Calculations on LiSn2I5 [C2] (+1% uniaxial strain parallel to [100]) with r²SCAN yield a distance from iodine to the furthest atom in its first coordination sphere of 3.447 Å and a mean ε_trans of -0.215 %.

Calculations on PtSe2Cl6 [P-1] with rVV10 yield an effective mass of electrons of 0.59 m_e.

Calculations on TiSi2C3 [I-4m2] (-0.75% uniaxial strain parallel to [001]) with r²SCAN yield a mean ε_trans of 0.221 %.

Calculations on NbCoGa2 [P4/mmm] (-2% uniaxial strain parallel to [100]) with r²SCAN+rVV10 yield a D(E) averaged from about 0.2 eV below to about 0.2 eV above EF of 0.404 states/eV per atom, an average Fermi velocity of 4.892 10⁵ m/s, a spin polarisation of the electronic states near the Fermi level of -0.86 % and a largest local spin magnetic moment μ_spin of 0.794 Bohr magnetons.